Calculated properties

monoclinic HfO2 (P21/c), interstitial N, net spin 0 μB at charge +1 and 1 μB at charge 0, in a metastable form at charge +1 by HSE (remark: a lower electronic state was found; one vibration describes it poorly; from an extrapolated curve; such barriers missed their lab check, and real ones can be far lower) => classical electron capture barrier at charge +1 from the configuration coordinate diagram 0.24 eV